{"compound": "sapphire (aluminum(III) oxide)", "system": "Cu-on-Al substitution, q = 0, S = 1, approximate C3 symmetry", "method": "DD-PBE0 on HSE06 geometries", "total spin population on the Al atoms [electrons]": 0.00, "total spin population on the Cu atoms [electrons]": 1.13, "total spin population on the O atoms [electrons]": 0.87}
{"compound": "aluminium nitride (AlN)", "system": "O-on-N substitution, charge state 0, total spin 1/2, point group approx. Cs", "method": "hybrid DFT (HSE06)", "remark": "this charge is never the stable one", "total spin population on the Al atoms [electrons]": 0.59, "total spin population on the N atoms [electrons]": 0.30, "total spin population on the O atoms [electrons]": 0.11}